Relaxed structures from a DFT study of these cases:
- Ge in place of one Si atom in the top plane of the Si/Ti-terminated TiSi(210) surface; axes b < c < a
- Ge in place of one Si atom 0.7 Å below the Si/Ti-terminated TiSi(210) surface; axes b < c < a
- Ge in place of one Si atom 3.4 Å below the Si/Ti-terminated TiSi(210) surface; axes b < c < a
- Ge in place of one Si atom 5.0 Å below the Si/Ti-terminated TiSi(210) surface; axes b < c < a

They can include metastable forms, forms that only their symmetry keeps from distorting, and reference structures, such as a clean host or a free molecule. Many lattices were held, and may come from another functional. Learned potentials proposed many of the starting structures, and made any amorphous part.

A slab (1 Ge, 39 Si and 40 Ti atoms), relaxed in rev-vdW-DF2 with the first 24 atoms held:
80
Lattice="10.9641 0 0 -4.5495 8.8918 0 0 0 24" pbc="T T F"
Si 2.249 3.132 5.5
Si 7.063 4.437 5.5
Si -0.026 7.578 5.5
Si 4.788 8.883 5.5
Ti 0.701 1.08 5.642
Ti 4.493 4.382 5.642
Ti -1.574 5.526 5.642
Ti 2.218 8.828 5.642
Ti 3.853 1.25 6.136
Ti 8.75 2.393 6.136
Ti 1.578 5.696 6.136
Ti 6.475 6.839 6.136
Si 6.18 2.338 6.278
Si 0.03 3.644 6.278
Si 3.905 6.785 6.278
Si -2.245 8.089 6.278
Si -0.157 1.901 7.926
Si 4.657 3.206 7.926
Si -2.432 6.347 7.926
Si 2.382 7.652 7.926
Ti 2.087 3.151 8.068
Ti 6.984 4.295 8.068
Ti -0.188 7.597 8.068
Ti 4.709 8.741 8.068
Ti 1.445 0.032 8.577
Ti 6.354 1.152 8.577
Ti -0.83 4.477 8.577
Ti 4.079 5.598 8.576
Si 3.772 1.114 8.698
Si 8.593 2.408 8.7
Si 1.497 5.56 8.697
Si 6.319 6.854 8.699
Si 8.41 0.679 10.366
Si 2.264 1.978 10.367
Si 6.135 5.124 10.365
Si -0.011 6.424 10.366
Ti -0.312 1.919 10.495
Ti 4.586 3.066 10.494
Ti -2.587 6.365 10.495
Ti 2.311 7.513 10.493
Ti 7.751 3.241 10.976
Ti 1.683 4.391 10.971
Ti 5.476 7.687 10.975
Ti -0.592 8.837 10.974
Si 6.198 1.196 11.147
Si -0.886 4.325 11.143
Si 3.924 5.64 11.144
Si -3.16 8.771 11.143
Si -0.136 0.771 12.757
Si 3.755 3.88 12.757
Si -2.41 5.216 12.757
Si 1.48 8.326 12.755
Ti 8.245 0.717 12.961
Ti 2.202 1.818 12.959
Ti 5.971 5.163 12.958
Ti -0.075 6.264 12.956
Ti 5.346 2 13.448
Ti -0.728 3.159 13.441
Ti 3.072 6.448 13.443
Ti -3.001 7.605 13.44
Si 7.641 3.157 13.547
Si 1.551 4.344 13.541
Si 5.368 7.604 13.544
Si -0.721 8.79 13.547
Ti -0.184 0.642 15.266
Ti 3.617 3.933 15.264
Ti -2.457 5.086 15.265
Ti 1.352 8.343 15.26
Si 1.335 2.733 15.439
Si 6.207 3.936 15.43
Si -0.942 7.175 15.441
Si 3.932 8.373 15.439
Ti 2.951 0.825 15.691
Ti 7.91 1.921 15.694
Ti 0.699 5.281 15.688
Ti 5.622 6.364 15.691
Si -0.9 3.2 16.113
Si 2.997 6.289 16.114
Si -3.181 7.639 16.111
Ge 5.267 1.816 16.205

A slab (1 Ge, 39 Si and 40 Ti atoms), relaxed in rev-vdW-DF2 with the first 24 atoms held:
80
Lattice="10.9641 0 0 -4.5495 8.8918 0 0 0 24" pbc="T T F"
Si 2.249 3.132 5.5
Si 7.063 4.437 5.5
Si -0.026 7.578 5.5
Si 4.788 8.883 5.5
Ti 0.701 1.08 5.642
Ti 4.493 4.382 5.642
Ti -1.574 5.526 5.642
Ti 2.218 8.828 5.642
Ti 3.853 1.25 6.136
Ti 8.75 2.393 6.136
Ti 1.578 5.696 6.136
Ti 6.475 6.839 6.136
Si 6.18 2.338 6.278
Si 0.03 3.644 6.278
Si 3.905 6.785 6.278
Si -2.245 8.089 6.278
Si -0.157 1.901 7.926
Si 4.657 3.206 7.926
Si -2.432 6.347 7.926
Si 2.382 7.652 7.926
Ti 2.087 3.151 8.068
Ti 6.984 4.295 8.068
Ti -0.188 7.597 8.068
Ti 4.709 8.741 8.068
Ti 1.445 0.031 8.578
Ti 6.354 1.152 8.576
Ti -0.83 4.478 8.578
Ti 4.079 5.598 8.576
Si 3.772 1.114 8.697
Si 8.593 2.409 8.7
Si 1.497 5.56 8.697
Si 6.319 6.854 8.699
Si 8.41 0.679 10.365
Si 2.264 1.978 10.365
Si 6.135 5.124 10.365
Si -0.01 6.424 10.367
Ti -0.312 1.92 10.495
Ti 4.586 3.066 10.492
Ti -2.588 6.364 10.497
Ti 2.311 7.514 10.493
Ti 7.751 3.242 10.975
Ti 1.683 4.391 10.97
Ti 5.475 7.687 10.974
Ti -0.59 8.837 10.973
Si 6.199 1.196 11.144
Si -0.886 4.327 11.145
Si 3.923 5.641 11.144
Si -3.159 8.769 11.144
Si -0.135 0.771 12.756
Si 3.756 3.88 12.754
Si -2.406 5.222 12.768
Si 1.478 8.327 12.759
Ti 8.245 0.717 12.96
Ti 2.203 1.818 12.955
Ti 5.972 5.163 12.958
Ti -0.07 6.264 12.957
Ti 5.347 2.001 13.442
Ti -0.728 3.158 13.442
Ti 3.07 6.447 13.445
Ti -3.004 7.605 13.445
Si 7.643 3.159 13.545
Si 1.552 4.342 13.536
Si 5.367 7.604 13.543
Si -0.722 8.791 13.541
Ti -0.191 0.648 15.263
Ti 3.618 3.917 15.263
Ti -2.473 5.078 15.278
Ti 1.364 8.386 15.269
Si 1.334 2.723 15.438
Si 6.199 3.924 15.44
Si 3.935 8.373 15.441
Ge -0.905 7.16 15.606
Ti 2.969 0.841 15.686
Ti 7.896 1.918 15.69
Ti 0.73 5.244 15.697
Ti 5.616 6.356 15.687
Si 5.266 1.847 16.112
Si -0.903 3.193 16.111
Si 3.003 6.287 16.112
Si -3.221 7.657 16.118

A slab (1 Ge, 39 Si and 40 Ti atoms), relaxed in rev-vdW-DF2 with the first 24 atoms held:
80
Lattice="10.9641 0 0 -4.5495 8.8918 0 0 0 24" pbc="T T F"
Si 2.249 3.132 5.5
Si 7.063 4.437 5.5
Si -0.026 7.578 5.5
Si 4.788 8.883 5.5
Ti 0.701 1.08 5.642
Ti 4.493 4.382 5.642
Ti -1.574 5.526 5.642
Ti 2.218 8.828 5.642
Ti 3.853 1.25 6.136
Ti 8.75 2.393 6.136
Ti 1.578 5.696 6.136
Ti 6.475 6.839 6.136
Si 6.18 2.338 6.278
Si 0.03 3.644 6.278
Si 3.905 6.785 6.278
Si -2.245 8.089 6.278
Si -0.157 1.901 7.926
Si 4.657 3.206 7.926
Si -2.432 6.347 7.926
Si 2.382 7.652 7.926
Ti 2.087 3.151 8.068
Ti 6.984 4.295 8.068
Ti -0.188 7.597 8.068
Ti 4.709 8.741 8.068
Ti 1.446 0.032 8.579
Ti 6.354 1.152 8.577
Ti -0.83 4.48 8.576
Ti 4.08 5.598 8.578
Si 3.773 1.114 8.699
Si 8.593 2.408 8.701
Si 1.498 5.56 8.698
Si 6.318 6.854 8.699
Si 8.411 0.679 10.366
Si 2.265 1.979 10.368
Si 6.137 5.126 10.369
Si -0.008 6.425 10.37
Ti -0.31 1.915 10.495
Ti 4.587 3.068 10.495
Ti -2.586 6.373 10.474
Ti 2.313 7.514 10.496
Ti 7.752 3.238 10.978
Ti 1.687 4.393 10.975
Ti 5.477 7.689 10.979
Ti -0.589 8.838 10.978
Si 6.2 1.197 11.147
Si -0.869 4.313 11.132
Si 3.925 5.641 11.148
Si -3.158 8.77 11.146
Si -0.136 0.776 12.762
Si 3.75 3.878 12.758
Ge -2.411 5.27 12.785
Si 1.49 8.336 12.763
Ti 8.251 0.717 12.962
Ti 2.201 1.817 12.962
Ti 5.949 5.158 12.97
Ti -0.037 6.277 12.966
Ti 5.345 2.006 13.45
Ti 3.072 6.447 13.447
Ti -0.719 3.154 13.451
Si 1.555 4.341 13.549
Si 5.369 7.605 13.55
Ti -3.006 7.66 13.469
Si 7.637 3.139 13.559
Si -0.713 8.793 13.552
Ti -0.18 0.643 15.272
Ti 3.624 3.923 15.27
Ti -2.454 5.082 15.316
Ti 1.35 8.368 15.273
Si 3.934 8.375 15.446
Si 1.339 2.733 15.452
Si 6.208 3.928 15.457
Si -0.935 7.182 15.458
Ti 2.975 0.836 15.7
Ti 7.902 1.921 15.708
Ti 0.702 5.282 15.694
Ti 5.627 6.367 15.696
Si 5.274 1.843 16.12
Si -0.897 3.195 16.124
Si 3.001 6.289 16.118
Si -3.175 7.647 16.131

A slab (1 Ge, 39 Si and 40 Ti atoms), relaxed in rev-vdW-DF2 with the first 24 atoms held:
80
Lattice="10.9641 0 0 -4.5495 8.8918 0 0 0 24" pbc="T T F"
Si 2.249 3.132 5.5
Si 7.063 4.437 5.5
Si -0.026 7.578 5.5
Si 4.788 8.883 5.5
Ti 0.701 1.08 5.642
Ti 4.493 4.382 5.642
Ti -1.574 5.526 5.642
Ti 2.218 8.828 5.642
Ti 3.853 1.25 6.136
Ti 8.75 2.393 6.136
Ti 1.578 5.696 6.136
Ti 6.475 6.839 6.136
Si 6.18 2.338 6.278
Si 0.03 3.644 6.278
Si 3.905 6.785 6.278
Si -2.245 8.089 6.278
Si -0.157 1.901 7.926
Si 4.657 3.206 7.926
Si -2.432 6.347 7.926
Si 2.382 7.652 7.926
Ti 2.087 3.151 8.068
Ti 6.984 4.295 8.068
Ti -0.188 7.597 8.068
Ti 4.709 8.741 8.068
Ti 1.447 0.032 8.58
Ti 6.355 1.153 8.58
Ti -0.831 4.478 8.578
Ti 4.083 5.594 8.551
Si 3.774 1.114 8.698
Si 8.594 2.408 8.703
Si 1.495 5.56 8.698
Si 6.319 6.854 8.701
Si 8.414 0.678 10.37
Si 2.268 1.978 10.367
Si 6.16 5.119 10.365
Si -0.015 6.42 10.367
Ti -0.308 1.92 10.499
Ti 4.59 3.062 10.497
Ti -2.585 6.371 10.499
Ti 2.277 7.544 10.481
Ti 7.754 3.237 10.983
Ti 1.659 4.374 10.976
Ti 5.5 7.706 10.978
Ti -0.586 8.837 10.976
Si -0.893 4.324 11.146
Ge 3.893 5.675 11.139
Si -3.15 8.776 11.149
Si 6.2 1.199 11.152
Si -0.131 0.774 12.764
Si 3.761 3.862 12.782
Si -2.407 5.22 12.765
Si 1.484 8.327 12.765
Ti 8.249 0.72 12.967
Ti 2.202 1.82 12.963
Ti 5.979 5.164 12.972
Ti -0.071 6.266 12.962
Ti -0.724 3.161 13.447
Ti -3 7.607 13.447
Ti 5.355 2 13.456
Ti 3.067 6.455 13.485
Si -0.72 8.792 13.549
Si 7.646 3.162 13.555
Si 1.555 4.346 13.55
Si 5.369 7.609 13.554
Ti -0.181 0.645 15.273
Ti 3.622 3.93 15.283
Ti -2.455 5.091 15.274
Ti 1.349 8.371 15.276
Si -0.936 7.18 15.45
Si 1.339 2.734 15.451
Si 6.208 3.931 15.453
Si 3.933 8.377 15.457
Ti 2.975 0.835 15.698
Ti 7.901 1.922 15.702
Ti 0.702 5.282 15.7
Ti 5.626 6.368 15.701
Si 5.274 1.846 16.124
Si -0.899 3.201 16.117
Si 3 6.293 16.141
Si -3.174 7.646 16.118
